First-principles data

compound; symmetry; case; functional; remark; result
BeTiIrAl; F-43m; -; DFT-r2SCAN; -; E_f -0.76 eV per atom
ZrTa4Mo; Amm2; -1.5% biaxial strain in the (010) plane; CHGNet 0.3.0 (machine-learned potential); -; volume 18.5 Å³ per atom
ordered Ga0.5Al0.5P0.625As0.375; Pmm2; -; PBEsol+D3(BJ); -; "harmonic average of the effective mass of holes over crystal directions 0.241 m0; median optical transition energy 4.337 eV"
BaAu2Si; R3m; -; DFT-PBEsol; -; theoretical VBM–CBM gap 0.00 eV
ZrTi2WC4; C2/m; -; r2SCAN+D3(BJ)+SOC; -; E_f -0.80 eV per atom
PtNi2CuCo4; P4mm; -; DFT-PBEsol; -; volume 11.3 Å³ per atom
InPd6Te; P4/mmm; -; r2SCAN+SOC; -; electronic DOS in a window of about ±0.2 eV centered on the Fermi energy 0.460 states/eV per atom
ordered Ga0.2Al0.8As0.2Sb0.8; Imm2; at 4 GPa; revTPSS; -; electron effective mass m* 0.16 m0
BiSbSeTe2; C2; at 2 GPa; PET-OMAD-S (machine-learned potential); -; volume 28.2 Å³ per atom
RbZn2I5; C2; -; SCAN; -; harmonic average of the effective mass of holes over crystal directions 1.091 m0
ordered Mg0.5Cd0.25Zn0.25Te; Cm; -; rVV10; doubtful: it includes the strain energy of another functional's geometry; E_f -0.62 eV per atom
InYTe2; Cccm; -; DFT-r2SCAN; -; "volumetric mass density 6.069 g/cm3; average nearest-neighbor distance 3.246 Å; length of lattice vector a 3.890 Å; cell length b 16.50 Å; lattice parameter c 7.825 Å; average Te-site bond length (7 nearest neighbors) 3.281 Å"
PtSnMoS6; P3m1; -; PET-OMat-S (machine-learned potential); doubtful: it includes the strain energy of another functional's geometry; E_f -0.38 eV per atom
Fe3CoPdMn; P3m1; -; vdW-DF2; -; net magnetic moment μ 2.26 μ_B/atom
Ru3Ge4; R-3m; -; vdW-DF-cx; doubtful: it includes the strain energy of another functional's geometry; E_f 0.05 eV per atom
CaO4; P2/m; -; r2SCAN+rVV10; -; electronic DOS in a window of about ±0.2 eV centered on the Fermi energy 0.866 states/eV per atom